When tetragonal ScCuMn2S4 in P4/mmm, tetragonal is calculated with DFT-PBEsol (remark: doubtful: it includes the strain energy of another functional's geometry), the ΔH_f is -0.6 eV per atom.

We ran DFT (LDA) on tetragonal Fe2Co3Ni3 in P-4m2, tetragonal ((001) in-plane biaxial strain of -0.5%) and found that its density of electronic states g(E) within roughly 0.2 eV on either side of the Fermi level is 0.877 states/eV per atom, its spin polarisation in the vicinity of the Fermi level is -29.78 %, its maximum spin magnetic moment on a single atom is 2.562 μ_B, its strain-induced change in total energy is 0.552 meV per atom and its average in-plane stress (tensile positive) is -1.463 GPa.